[LAK on r²SCAN geometries] amorphous InGaZnO4 of low density (5.24 g/cm³), Zn atom (bonded to 4 O at 1.89 to 2.10 Å), defect-free, quenched sample 1 (remark: such values missed their lab check; a learned potential made the glass): ⁶⁷Zn NMR quadrupolar coupling parameter C_Q = -26.0 MHz